formula, space group, theory, ΔE_mix vs. P42/mnm BeSe and P42/mnm BeTe [meV/atom]
ordered BeTe0.75Se0.25, "Amm2, #38", PET-MAD-S 1.6 (machine-learned potential), 25.49
ordered BeTe0.25Se0.75, "Amm2, #38", GFN1-xTB (tight binding), 34.75